| Crystal | Space group | Theory | Result |
|---|---|---|---|
| tetragonal Be12BC5 | P4/mmm | DFT-r2SCAN | density 2.39 g/cm³; energy above competing phases 32 meV/atom; cohesive energy 5.21 eV/atom; states at Fermi level 0.05 per eV per atom |
| hexagonal Bi3CuLa5 | P6_3/mcm | DFT-PBEsol | density 8.52 g/cm³; energy above competing phases 6 meV/atom; states at Fermi level 1.23 per eV per atom |
| BaV2O6 | C2 | r²SCAN+U | density 3.17 g/cm³; energy above competing phases 53 meV/atom |
| K2Pt3HfS6 | R-3m | optB86b-vdW | density 6.37 g/cm³; energy above competing phases 41 meV/atom |
| orthorhombic VMgLiO4 | Imma | r²SCAN+U | density 3.47 g/cm³; energy above competing phases 7 meV/atom |
| cubic Al2AcLaO6 | Fm-3m | DFT-r2SCAN | density 7.65 g/cm³; energy above competing phases 7 meV/atom; cohesive energy 6.77 eV/atom |
| cubic FeV6Si | Pm-3 | DFT-r2SCAN | density 6.42 g/cm³; energy above competing phases 17 meV/atom; cohesive energy 4.95 eV/atom; states at Fermi level 0.87 per eV per atom |
| rhombohedral Sn3Ir4LaSb9 | R3 | r²SCAN+rVV10 | density 9.65 g/cm³; energy above competing phases -18 meV/atom; cohesive energy 4.64 eV/atom |
| rhombohedral Ga5PtCo4 | R-3m | DFT-r2SCAN | density 9.77 g/cm³; energy above competing phases 53 meV/atom; cohesive energy 4.13 eV/atom; states at Fermi level 0.44 per eV per atom |
| Na3(CN2)(N3) | Pm-3m | SCAN | density 2.08 g/cm³ |
| Na2Pt3P | R-3m | DFT-r2SCAN | density 11.23 g/cm³; energy above competing phases 10 meV/atom; cohesive energy 4.34 eV/atom; states at Fermi level 0.28 per eV per atom |
| rhombohedral W2O11P2 | R-3m | r²SCAN+U | density 5.37 g/cm³; energy above competing phases 85 meV/atom |